Computed values

SiH2(NEt2)2 adsorbed on Ge(100)-(2×1), with one H on each dimer atom, 0.39 intact molecules per nm² by r2SCAN+rVV10 -> min. nonbonded d(Si···H), Si in adsorbate, H in surface 2.79 Å